Al₃Hf₂Ni (P6₃/mmc) by HSE06 -> D(E) averaged from about 0.4 eV below to about 0.4 eV above EF 0.604 states/eV per atom
Al₂Co₂Mo₃Pt (Pm), neutral Mo vacancy (site 3 of 3), 32-atom supercell by PBEsol -> D(E) averaged from about 0.4 eV below to about 0.4 eV above EF 0.946 states/eV per atom, spin polarization around the Fermi energy -2.16 %, net spin magnetisation per cell 1.12 Bohr magnetons, largest on-site spin moment 0.347 Bohr magnetons
K2NaInI4 (P2/m) by SevenNet-l3i5 (machine-learned potential) -> bulk modulus B 12 GPa
CoNi2Sn4 (C2/m), (110) surface, 7.6 Å film by HSEsol+SOC -> work function φ 4.59 eV
MnPt₂Sc (P4/mmm), neutral Sc vacancy, 32-atom host supercell, chemical potentials taken from the elemental phases by r²SCAN+rVV10 -> ΔEf 3.10 eV
FLaSe (11-20) (P6₃/mmc), 8.4 Å thin film by TPSS -> ionization energy 4.99 eV
CaMgP₂Se₆, freestanding sheet by AM05 -> ionization energy 6.19 eV
Pt2Pd5Al (Pbam), neutral Pt vacancy, 32-atom cell by PBEsol -> D(E) averaged from about 0.4 eV below to about 0.4 eV above EF 1.022 states/eV per atom
InNiO3 (Pnma) by PBEsol+DMFT -> largest lasting magnetic moment of any d shell in the paramagnetic regime 0.696 Bohr magnetons, largest instantaneous d-shell magnetic moment 1.394 Bohr magnetons, mass enhancement factor 2.817
Ga₅Ta₆ (P6₃/mmc), neutral Ga vacancy (next to 8 Ta), 44-atom supercell by r²SCAN -> D(E) averaged from about 0.4 eV below to about 0.4 eV above EF 0.415 states/eV per atom
In₂SSeTe, neutral In vacancy (5-fold site) in a sheet, 35-atom host supercell, chemical potentials taken from the elemental phases by LDA (remark: doubtful: it includes the strain energy of another functional's geometry) -> ΔEf 1.06 eV
BaHf₃N₄ (P6₃/mmc), Zr dopant on a Hf site (site 2 of 2), 1/18 substitution by r²SCAN+SOC -> D(E) averaged from about 0.4 eV below to about 0.4 eV above EF 0.257 states/eV per atom
NiSn₃ (0001) (P6₃/m), 5.9 Å thin film by TM (remark: doubtful) -> D(E) averaged from about 0.2 eV below to about 0.2 eV above EF 0.577 states/eV per atom
B₂Nb₃ (P4/mbm), Lu dopant on a Nb site (6-fold site), 16.7% Lu doping by PBEsol -> D(E) averaged from about 0.4 eV below to about 0.4 eV above EF 0.484 states/eV per atom
Ta2WN3 (P-6m2), neutral N vacancy (next to 6 Ta), 24-atom cell, from the pure elements by HSE06 (remark: doubtful: it includes the strain energy of another functional's geometry) -> ΔEf 3.97 eV
BrS₅Sn₃Te₂Zr (Cm), dopants far apart by SCAN+rVV10 -> D(E) averaged from about 0.4 eV below to about 0.4 eV above EF 0.260 states/eV per atom